Simulation summary

At the r²SCAN level, the neutral carbon vacancy (VC) in Zr4C2BiP [P-6m2] (C-rich chemical potentials) shows a defect formation enthalpy ΔHf of 2.79 eV.
At the r²SCAN level, a neutral Fe vacancy in Fe3N [C2221] (site 4a at 0.16 0 0, Fe-rich) shows a defect formation enthalpy ΔHf of 0.76 eV.
According to r²SCAN+rVV10, a neutral Sb vacancy in InAlSb2 [I-42d] (Sb-rich) has a defect formation enthalpy ΔHf of 3.32 eV.
At the r²SCAN level, a neutral N vacancy in Mg2CrN3 [Cmc21] (site 4a at 0 0.37 0.11, N-rich) shows a defect formation enthalpy ΔHf of 2.48 eV.
At the r²SCAN level, the neutral oxygen vacancy (Vac_O) in scheelite-type LuVO4 (O-rich chemical potentials) shows a defect formation enthalpy ΔHf of 5.21 eV.
According to r²SCAN, a neutral Zn vacancy in ZnWO4 [P2/c] (Zn-rich) has a defect formation enthalpy ΔHf of 6.88 eV.
At the r²SCAN level, the neutral nitrogen vacancy (VN) in Hf3TiN4 [Pm-3m] (3d position, fractional coordinates 0.5, 0, 0, N-rich chemical potential) shows a defect formation enthalpy ΔHf of 3.33 eV.
According to r²SCAN, the neutral oxygen vacancy (VO) in Ca3La3(BO3)5 [P63mc] (6c site (0.08, 0.92, 0.98), under O-rich conditions) has a defect formation enthalpy ΔHf of 6.24 eV.
At the r²SCAN level, the neutral silver vacancy (VAg) in AgBSe2 [I-42d] (Ag-rich chemical potentials) shows a defect formation enthalpy ΔHf of 0.25 eV.
At the r²SCAN level, the neutral carbon vacancy (VC) in Co3ZnC [Pm-3m] (C-rich chemical potentials) shows a defect formation enthalpy ΔHf of -0.21 eV.
At the r²SCAN+U level, the neutral oxygen vacancy (VO) in YMoO3 [Pnma] (Wyckoff 8d, x = 0.19, y = 0.57, z = 0.68, oxygen-rich growth) shows a defect formation enthalpy ΔHf of 5.72 eV.
According to r²SCAN, the neutral palladium vacancy (VPd) in Pd6Pt3Sn [P21/m] (2e (0.36, 0.25, 0.8), Pd-rich environment) (remark: ends as Sn on Pd's site beside a vacancy of Sn) has a defect formation enthalpy ΔHf of 0.23 eV.
At the r²SCAN level, a neutral Si vacancy in Mn2RuSi [F-43m] (Si-rich) shows a defect formation enthalpy ΔHf of 2.48 eV.
At the r²SCAN level, the neutral iron vacancy (VFe) in L12 FePd3 (Fe-rich chemical potentials) shows a defect formation enthalpy ΔHf of 1.60 eV.
According to r²SCAN, a neutral Pt vacancy in Zr3Pt4 [R-3] (site 3a at 0 0 0, Pt-rich) has a defect formation enthalpy ΔHf of 1.56 eV.
At the r²SCAN level, the neutral copper vacancy (VCu) in famatinite-type Cu3AsSe4 (2a site (0, 0, 0), Cu-rich conditions) shows a defect formation enthalpy ΔHf of 0.42 eV.
According to r²SCAN, the neutral gadolinium vacancy (VGd) in Gd3GaO6 [Cmc21] (8b lattice site, (x, y, z) = (0.19, 0.39, 0.05), Gd-rich chemical potential limit) has a defect formation enthalpy ΔHf of 12.90 eV.
At the r²SCAN level, the neutral nickel vacancy (VNi) in ZrNi4Sn [F-43m] (Ni-rich chemical potentials) shows a defect formation enthalpy ΔHf of 1.55 eV.
At the r²SCAN level, a neutral Ba vacancy in Ba2ZrSnO6 [Fm-3m] (Ba-rich) shows a defect formation enthalpy ΔHf of 9.73 eV.
At the r²SCAN level, a neutral S vacancy in CdZn2S3 [Cc] (site 4a at 0.14 0.09 0.39, S-rich) shows a defect formation enthalpy ΔHf of 3.07 eV.
According to r²SCAN+U, the neutral oxygen vacancy (VO) in Sr3Ni2O6 [R-3c] (O-rich chemical potentials) has a defect formation enthalpy ΔHf of 2.33 eV.
At the r²SCAN+U level, a neutral O vacancy in AlWO4 [C2/m] (site 4i at 0.38 0 0.22, O-rich) (remark: may be in an excited spin state) shows a defect formation enthalpy ΔHf of 5.68 eV.
At the r²SCAN+rVV10 level, the neutral arsenic vacancy (VAs) in AsS2 [P21] (2a site (0.41, 0.29, 0.47), As-rich conditions) shows a defect formation enthalpy ΔHf of 1.35 eV.
According to r²SCAN, the neutral fluorine vacancy (VF) in CaPdF6 [R-3] (F-rich chemical potentials) has a defect formation enthalpy ΔHf of 2.88 eV.